DFT results

At the PBE+D3(BJ) level, GaTlAu (space group #74) (remark: doubtful: it includes the strain energy of another functional's geometry) shows an energy of mixing from AuTl2 and AuGa2 in the I4/mcm structure of 33.34 meV/atom. At the DFT-PBE level, AlInO₃ (space group #167) (remark: doubtful) shows a hole mass (harmonic mean over directions) of 3.049 m_e.